{"formula": "BaFe₂Se₄", "sg": "I4/m, tetragonal", "case": "(101) surface plane, 4.3 Å thick layer", "xc": "vdW-DF-cx", "remark": "not the ground state; doubtful", "work function Φ [eV]": 4.16}
{"formula": "Al₃V₄", "sg": "I4/mmm, tetragonal", "case": "(100) surface plane, 7.8 Å thick layer", "xc": "HSE06", "work function Φ [eV]": 3.47}
{"formula": "GeLaRu₂Si", "sg": "I4mm, tetragonal", "case": "(100) surface plane, 8.5 Å thick layer", "xc": "LDA", "work function Φ [eV]": 4.44}
{"formula": "GaNiSc₂", "sg": "P4/mmm, tetragonal", "case": "(110) surface plane, 6.8 Å thick layer", "xc": "r2SCAN", "work function Φ [eV]": 3.85}